First-principles data

| Crystal | Space group | Case | Functional | Remark | Result |
|---|---|---|---|---|---|
| free pair of neutral silicon and lead atoms | - | lowest electronic state found, relative to the separate atoms | scalar-relativistic LDA | not checked against measurements; lacks spin-orbit coupling, which matters here | interaction energy at a separation of 1.6 Å 7.988 eV; interaction energy at a separation of 1.8 Å 1.309 eV; interaction energy at a separation of 2 Å -1.506 eV; interaction energy at a separation of 2.2 Å -2.867 eV |
| free pair of neutral fluorine and gallium atoms | - | lowest electronic state found, relative to the separate atoms | scalar-relativistic ωB97M-V | not checked against measurements | interaction energy at a separation of 1 Å 35.51 eV; interaction energy at a separation of 1.1 Å 17.64 eV; interaction energy at a separation of 1.2 Å 7.038 eV; interaction energy at a separation of 1.3 Å 0.864 eV; interaction energy at a separation of 1.4 Å -2.652 eV; interaction energy at a separation of 1.5 Å -4.580 eV |
| free pair of neutral potassium and xenon atoms | - | lowest electronic state found, the interaction energy over the bare nuclei's repulsion | scalar-relativistic r2SCAN | not checked against measurements | ratio of the interatomic potential to the unscreened nuclear Coulomb repulsion at 0.25 Å 0.178; ratio of the interatomic potential to the unscreened nuclear Coulomb repulsion at 0.3 Å 0.139; ratio of the interatomic potential to the unscreened nuclear Coulomb repulsion at 0.35 Å 0.110; ratio of the interatomic potential to the unscreened nuclear Coulomb repulsion at 0.4 Å 0.0884; ratio of the interatomic potential to the unscreened nuclear Coulomb repulsion at 0.45 Å 0.0726; ratio of the interatomic potential to the unscreened nuclear Coulomb repulsion at 0.5 Å 0.0606 |
| otherwise uncovered (001) face of silicon in its 2×1 reconstruction | - | band of the Si-Cl stretch of Cl bonded to Si (mixed with the motion of the slab's own bonds; one mode per cell) at the reacting site before the step Cl* + H* → HCl(g) (at the two atoms of one dimer (Si-Cl and Si-H)), 2.4 nm² cell | PBEsol | not checked against measurements | IR band intensity per simulation cell (electric field along the surface normal) 21 km/mol |
| gaseous GaH(OH) | - | name: hydrido(hydroxo)gallium | ωB97M-V//ωB97X-D3(BJ) | - | Ga 4p component of the MO emptied upon vertical ionization 34 %; Ga 4s component of the MO emptied upon vertical ionization 30 %; H 1s component of the MO emptied upon vertical ionization 16 %; O 2p component of the MO emptied upon vertical ionization 13 %; hole-orbital weight outside the occupied free-atom shells (vertical ionization) 7 %; r_rms (ionized orbital, vertical ionization) 1.7 angstrom |
| gaseous GaCl3(NHMe2)⁻ | - | doublet, anion of: trichloro(dimethylamine)gallium | ωB97X-D3(BJ) | - | ZPVE 2.698 eV |
| SiC | P63mc | (0001) surface, 4H polytype, 20.1 Å slab, relaxed in the 1×1 cell, cut between atomic planes 1.89 Å apart, with Si outermost on one side and C on the other | r2SCAN | may depend on the slab's thickness | work function φ (on the side cut with Si outermost) 5.21 eV; work function φ (on the side cut with C outermost) 4.77 eV |
| gas-phase dissociation ZrMe(OMe) → Zr(OMe) + CH3 | - | - | r2SCAN-D4//ωB97X-D3(BJ) | not checked against measurements; a ground state's spin is unsure | bond dissociation energy D_0 2.86 eV |
| amorphous mixed oxide of indium, gallium and zinc in the atomic proportions 4:1:1 | - | O atom (neighbours Ga at 1.94 Å (which has 5 O), Zn at 2.05 Å (4 O), In at 2.21 Å (5 O), In at 2.23 Å (6 O); 2.57 Å from the defect) at an O vacancy (charge +2; the missing O was bonded to 3 In and 1 Zn; nearest metals Zn at 2.1 Å, In at 2.4 Å, In at 2.7 Å, In at 2.8 Å and Ga at 3.2 Å), 1 eV broadening, energy scale calibrated to ZnO's measured peak | r2SCAN with a full core hole | such values missed their lab check; a learned potential made the glass; includes a lasting rearrangement of the glass | oxygen K-edge XAS onset (0.25 Mb cross-section threshold) 531.85 eV; O K-edge XAS centroid (528–548 eV) 538.25 eV; oxygen K-edge absorption peak energy (1st of 2 peaks) 534.4 eV; energy of the 2nd of 2 peaks in the O K-edge XANES 539.3 eV |
| reaction Ru(Me-amd)2(CO)2(g) + 5 CH3CH(CH3)OH(g) → Ru(s) + 5 CH3C(CH3)O(g) + 2 CH2CO(g) + 2 N2(g) + 6 CH4(g) | - | Me-amd: N,N'-dimethylacetamidinate | CCSD(T) with measured sublimation enthalpies | - | reaction enthalpy at 298 K 0.22 eV |
| indium zinc oxide (amorphous, 1 In per 1 Zn) | - | O atom (bonded to 3 In and 1 Zn at 1.98 to 2.34 Å), defect-free, quenched sample 4 | HSE06 on r2SCAN geometries | such values missed their lab check; a learned potential made the glass | NQCC C_Q for ¹⁷O 2.95 MHz |
| Ce-alloyed polar Pca2₁ HfO2 with Ce on 18.8% of cation sites | - | stress-free, one quasi-random Hf26Ce6O64 cell, single domain, axis 1 the long one and 3 along the polarization as counted from fluorite | HSE06 | not checked against measurements | piezoelectric coefficient d33 -1.8 pm/V; piezoelectric coefficient d31 -3.7 pm/V; piezoelectric coefficient d32 -1.5 pm/V; piezoelectric coefficient d15 -3.1 pm/V; piezoelectric coefficient d24 6.6 pm/V; film piezoelectric modulus d33,f under substrate clamping, along c -3.30 pm/V |
| O interstitial at the coincidence-lattice interface between Al3Sc(111) and Ti-terminated TiN(111) | - | one solute atom per 0.87 nm², matched at 1:4 surface cells, rotated by 0°, TiN strained by -3.4% and -3.4% | RPBE | the same calculation in r2SCAN missed its lab check; an idealized interface, with no sites tried inside the TiN; the conductor would break within itself first | effect of solute on work of separation, per solute atom, Rice-Wang (positive = cohesion-enhancing, negative = embrittling), TiN-side fracture surface carrying the solute -2.04 eV |
| Sc-substituted wurtzite AlN (16.7% cation-site substitution) | - | stress-free, one quasi-random Al40Sc8N48 cell, uniform polarization reversal through the layered hexagonal structure | r2SCAN+rVV10 | not checked against measurements | polarisation switching barrier 149.4 meV per formula unit; energy difference between the reversed and initial states at fixed dopant positions 1.1 meV per formula unit |
| amorphous mixed oxide of indium, gallium and zinc in the atomic proportions 1:3:2 | - | O atom (neighbours Ga at 1.89 Å (which has 4 O), Zn at 1.97 Å (4 O), Ga at 2.01 Å (5 O), In at 2.23 Å (5 O); 3.13 Å from the defect) at an O vacancy (charge +2; the missing O was bonded to 2 In and 1 Zn; nearest metals In at 2.2 Å, In at 2.5 Å, Zn at 2.7 Å, Ga at 3.4 Å and Ga at 3.5 Å) | r2SCAN ΔSCF | not checked against measurements; a learned potential made the glass; includes a lasting rearrangement of the glass; without the cell's charged background, about 0.2 eV higher per unit of positive charge | ΔBE(O 1s) relative to the O mean in the defect-free film 0.75 eV |
| amorphous mixed oxide of indium, gallium and zinc in the atomic proportions 3:1:2 | - | O atom (bonded to 2 In and 1 Ga at 1.83 to 2.14 Å), defect-free, quenched sample 5 | r2SCAN with semicore states | such values missed their lab check; a learned potential made the glass | NQCC C_Q for ¹⁷O 4.75 MHz |
| a-HfO2/a-InGaZn4O7 interface with a nearby oxygen vacancy | - | 6.6 Å into the amorphous InGaZn4O7 from interface 2, at a site bonded to 1 Ga + 1 In + 2 Zn | HSE06 | one site in one model; this method missed its lab check | a_iso (69Ga, atom with the most spin, q = +1) 2284.6 MHz |
| CH3CH2CH on Pt(111) | - | - | RPBE//rev-vdW-DF2 | the same calculation in rev-vdW-DF2 missed its lab check | formation energy referenced to gas-phase CH4 and H2 2.74 eV |
| the reaction (CH3)3CNH2* → CH3C(CH2)(CH3)NH2* + H* on Rh(111) precovered with 7.9 NH per nm² | - | 1.01 nm² cell | RPBE//rev-vdW-DF2 | the layer rearranges into a higher form than its reference, and a lower one may exist | transition-state level on the energy profile, with the gas-phase reactant as zero 3.04 eV |
| NiAl (nickel monoaluminide) | Pm-3m | step along [1-11] on the (110) surface, unreconstructed, one layer high, from the vicinal (3 2 -1) surface with terraces 5.8 Å wide | LDA on rescaled PBEsol geometries | the same calculation in r2SCAN+rVV10 missed its lab check | step energy per repeat unit along the edge 743 meV; step energy per unit length 151.2 meV/Å |
| a-InGaZnO4 (low density, 5.24 g/cc) | - | O atom (neighbours Zn at 1.94 Å (which has 4 O), Zn at 2.05 Å (4 O), In at 2.11 Å (4 O), In at 2.41 Å (6 O)), defect-free, quenched sample 4, 1 eV broadening, energy scale calibrated to ZnO's measured peak | r2SCAN with a full core hole | such values missed their lab check; a learned potential made the glass | oxygen K-edge XAS onset (0.25 Mb cross-section threshold) 531.70 eV; O K-edge XAS centroid (528–548 eV) 538.11 eV; oxygen K-edge absorption peak energy (1st of 3 peaks) 534.1 eV; energy of the 2nd of 3 peaks in the O K-edge XANES 536.0 eV; energy of the 3rd of 3 peaks in the O K-edge XAS spectrum 543.3 eV |
| clean Mo(110) surface | - | MoCl5 adsorbed on a full inhibitor layer of butanethiol (bound by BuSH → C4H9S* + ½ H2; 5.9 per nm²), less one molecule per cell,, 1.54 nm² cell, gas at 10 Pa | transition-state theory on rev-vdW-DF2//r2SCAN+rVV10 | not checked against measurements; it binds more strongly between the inhibitors; the adsorbed precursor is ionized, so this holds only at about one per cell; with estimated vibrations | log10 of the equilibrium fractional coverage by the intact molecule at 400 °C, ignoring reactions -1.1 |
| adlayer of NO on the Si-terminated (111) surface of C54 TiSi2 | - | 1.36 nm² cell | optB88-vdW//rev-vdW-DF2 | not checked against measurements | adsorption energy per adsorbate averaged over the adlayer, 0.7 per square nanometre, negative if bound -2.69 eV; adsorption energy per adsorbate averaged over the adlayer, 2.9 per square nanometre, negative if bound -2.67 eV; adsorption energy per adsorbate averaged over the adlayer, 4.4 per square nanometre, negative if bound -2.62 eV |
| gaseous MoCl2(NCMe)⁻ | - | quartet, anion of: (acetonitrile)dichloromolybdenum | ωB97X-D3(BJ) | a ground state's spin is unsure | net atomic charge of molybdenum in the Hirshfeld scheme 0.36 e; Hirshfeld net atomic charge on each chlorine -0.43 e; Hirshfeld charge on the acetonitrile ligand -0.50 e; Hirshfeld spin on Mo 2.65; Hirshfeld spin density on each chlorine atom 0.12; Hirshfeld spin population on the acetonitrile ligand 0.10 |